Simulation summary

[DFT-r2SCAN] Fe₇Co in I4/mmm, point defect Ni_Fe (site 1 of 3), 1 out of 28: DOS within ~0.4 eV of EF = 0.516 states/eV per atom, near-EF spin polarization = -39.92 %, total magnetic moment per cell = 78.25 μB, maximum local spin moment = 2.761 μB